{"formula": "orthorhombic AlPt₂", "sg": "Pnma", "case": "(100) facet, 8.1 Å thick film", "xc": "mBEEF", "remark": "doubtful: it includes the strain energy of another functional's geometry", "surface energy [J/m2]": 2.0}
{"formula": "tetragonal Al₈NiZr₂", "sg": "P4/mmm", "case": "neutral Al vacancy defect (Vac_Al) (site 3 of 3), 44-atom supercell, referenced to the pure elements", "xc": "TM", "remark": "doubtful: it includes the strain energy of another functional's geometry", "defect formation energy [eV]": 1.7}
{"formula": "FrPtF6", "sg": "R-3m", "case": "Ag substituting for Pt, 1 in 4", "xc": "GGA-PBEsol", "density of states within about 0.4 eV of the Fermi level [states/eV per atom]": 0.773}
{"formula": "La₂SSeTe₄", "case": "neutral La vacancy defect (Vac_La) (next to 4 S, 1 Se and 4 Te) in a sheet, 32-site supercell", "xc": "EV93", "remark": "doubtful", "work function [eV]": 4.8}